Simulation summary

| Crystal | Symmetry | Case | Theory | Remark | Result |
|---|---|---|---|---|---|
| CuGaPt2 | Cmmm | - | GGA-PBEsol | - | E_form -0.45 eV atom⁻¹ |
| Ge3SiV8 | P422 | - | MACE-MPA-0 (machine-learned potential) | without LO-TO splitting | top zone-centre optical mode 302 cm^-1 |
| V2B3 | Cmcm | +2% biaxial strain in the (001) plane, other dimensions held | r²SCAN | - | density of electronic states g(E) within roughly 0.2 eV on either side of the Fermi level 0.403 states/eV per atom; energy difference ΔE with respect to the unstrained lattice 14.49 meV atom⁻¹; mean biaxial stress (tension positive) 13.38 GPa |
| AuGeSc | P63mc | +1% uniaxial deformation along [11-20], cell otherwise fixed | MS-PBEl | - | density of electronic states g(E) within roughly 0.2 eV on either side of the Fermi level 0.288 states/eV per atom |